## Cu in Fm-3m, O–O interstitial–interstitial complex, supercell size: 108 sites
PBEsol on rescaled r2SCAN geometries results
remark: not checked against measurements; only an order of magnitude, with no vibrational entropy
log₁₀ Keq for the pairing reaction X + Y ⇌ XY at 100 °C (dilute limit, concentrations normalized per host atom): 5.0
log₁₀ Keq for the pairing reaction X + Y ⇌ XY at 400 °C (dilute limit, concentrations normalized per host atom): 3.1